Simulation summary

| Formula | Space group | Case | Functional | Remark | Result |
|---|---|---|---|---|---|
| A-type La₂O₃ | - | point defect Zn_La, overall spin moment 3 μB when the defect charge is +2, 2 μB when it is +1 | DFT-HSE06 | the same atoms are lower as another defect; the spin is unsure; the host also self-traps holes; from an extrapolated curve; such barriers missed their lab check, and real ones can be far lower | classical hole-capture energy barrier from the crossing of the configuration-coordinate curves, initial charge +1 0.05 eV; Marcus barrier for hole capture in charge state +1 0.06 eV |
| ZnSe | F-43m, cubic | (111) ISF, ε_∥ = −2% (biaxial, in-plane, tension positive) | PBEsol on r2SCAN geometries | not checked against measurements | fault energy per unit area 13.4 mJ/m² |